DFT results

Crystal  Case  Theory  Remark  I$_{IR}$ per cell (E ⊥ surface) [km/mol]
(101)-oriented alpha-cristobalite SiO$_2$ with 4.9 Q3 Si-OH surface sites per nm²  band of the O-H stretch of hydrogen-bonded OH bonded to Si (one mode per cell) at the reacting site after the step O-SiMe3* + HfCl4 → O-HfCl3* + SiMe3Cl (earlier: SiMe3(NMe2) binds at O-H and loses NMe2 as HNMe2), 1.6 nm² cell  rev-vdW-DF2  not checked against measurements; the product may have lower forms  120